First-principles data

r2SCAN gives Be2GeSiN4 (space group I-4) a volume of 8.8 Å³ per atom.

r2SCAN predicts that CaCrTeO6 (space group P-31c) has a volume of 12.5 Å³ per atom.

r2SCANh gives SrNb6O16 (space group Amm2) a volume of 12.8 Å³ per atom.

r2SCAN+rVV10 gives InPbBi (space group Pnma) a volume of 30.4 Å³ per atom.